First-principles data

NaLiRaSnSe4 (space group I-4), -1.6% biaxial strain in the (001) plane
functional: PBEsol
lowest photon energy hν with α ≥ 10 μm⁻¹: 2.495 eV
reflectivity R(λ = 589 nm): 26.41 %
index of refraction at 589 nm: 3.113
absorption index k at 589 nm: 0.067
index of refraction at 193 nm: 1.734
absorption index k at 193 nm: 2.074

triclinic MgCd2Zn2O5 (space group P1, triclinic), P1 atomic arrangement
functional: SevenNet-l3i5+D3(BJ) (machine-learned potential)
ΔE vs. Imm2 order: 4.306 meV atom⁻¹

rhombohedral CIn4Cl6O (space group R3m, rhombohedral)
functional: HSE06
calculated band gap Eg: 2.93 eV

tetragonal Y4FeNi3 (space group I4/mmm, tetragonal)
functional: PBEsol
DOS within ~0.4 eV of EF: 0.786 states/eV per atom
isotropic shear modulus μ (Hill approximation): 39.31 GPa
VRH-averaged elastic modulus E: 103.7 GPa
C11: 145.8 GPa
C12: 74.22 GPa
C13: 65.68 GPa

tetragonal BaSnCl4 (space group P4/mmm, tetragonal)
functional: HSE06
ρ_calc: 3.651 g/cm³
mean NN distance: 3.051 angstrom
cell parameter a: 5.028 angstrom
cell length c: 7.157 angstrom
avg. NN distance at the Sn site (8 neighbors): 3.033 angstrom

tetragonal ZrTiPd2 (space group P4/mmm, tetragonal)
functional: SevenNet-0 (machine-learned potential)
C11: 137.3 GPa
C12: 155.8 GPa
C13: 137.8 GPa
C33: 152.2 GPa
C44: 20.62 GPa

trigonal NbMo3S2Se6 (space group P3m1, trigonal)
functional: GFN1-xTB (tight binding)
remark: doubtful: it relaxed to a cell whose proportions differ from the given one's by over 8%
volume: 18.8 Å³/atom

monoclinic LiIn2S3I (space group Cm, monoclinic)
functional: HSE06
ρ_calc: 3.934 g/cm³
mean NN distance: 2.494 angstrom
cell parameter a: 13.59 angstrom
b: 3.996 angstrom
cell length c: 7.240 angstrom
β (conventional cell): 99.22 degrees

trigonal SnHg3STe3 (space group P3m1, trigonal)
functional: PBEsol
volume: 33.0 Å³/atom

Sc7Fe2Te2 (space group Imm2)
functional: PET-OMat-S (machine-learned potential)
volume: 21.4 Å³/atom

monoclinic C2H12B2N2 (space group P21/c, monoclinic)
functional: r2SCAN+rVV10
remark: doubtful
me*: 1.26 mₑ

triclinic copper zinc germanium sulfide (space group P1, triclinic)
functional: PBEsol
ΔE vs. I-42m order: 5.212 meV atom⁻¹

monoclinic SnZn2SeS2 (space group C2/m, monoclinic)
functional: PET-OMat-S (machine-learned potential)
volume: 23.5 Å³/atom

rhombohedral In2Al5P5As2 (space group R3m, rhombohedral)
functional: MACE-MPA-0 (machine-learned potential)
isotropic shear modulus μ (Hill approximation): 36.23 GPa
VRH-averaged elastic modulus E: 94.84 GPa
C11: 141.7 GPa
C12: 59.08 GPa
C13: 48.46 GPa
C33: 149.0 GPa

trigonal InB5P3Sb3 (space group P3m1, trigonal)
functional: PET-OMat-S (machine-learned potential)
volume: 18.1 Å³/atom

Ta2N (space group P-31m), +0.75% biaxial strain in the (0001) plane
functional: HSE06
calculated band gap Eg: 0.00 eV
experiment: unstrained Ta2N (phase not stated): band gap 0 eV (metallic, no gap)